We ran r2SCAN on Mo2WHfN4 in #10 ((100) plane strained biaxially by +1.5%) and found that its cell volume per atom is 10.6 Å³/atom.